[r2SCAN with semicore states] amorphous InGaZnO₄ generated with a cooling rate of 270 K/ps, In atom (bonded to 5 O at 2.07 to 2.33 Å) (the higher in coupling of 2 such), defect-free, quenched sample 4 (remark: such values missed their lab check, which had only other elements; a learned potential made the glass): quadrupole coupling C_Q of ¹¹⁵In = 470 MHz
[r2SCAN with semicore states] a-InGaZnO (In:Ga:Zn = 2:3:1), In atom (bonded to 5 O at 2.11 to 2.21 Å) (the higher in coupling of 2 such), defect-free, quenched sample 2 (remark: such values missed their lab check, which had only other elements; a learned potential made the glass): quadrupole coupling C_Q of ¹¹⁵In = -121 MHz
[HSE06 on r2SCAN geometries] a-InGaZnO (In:Ga:Zn = 2:1:1), In atom (bonded to 5 O; 3.72 Å from the defect) at an O vacancy (charge 0; the missing O was bonded to 2 In and 1 Ga; nearest metals Ga at 1.6 Å, In at 1.9 Å, In at 2.6 Å, Zn at 2.7 Å and Zn at 2.9 Å) (remark: such values missed their lab check, which had only other elements; a learned potential made the glass): quadrupole coupling C_Q of ¹¹⁵In = -279 MHz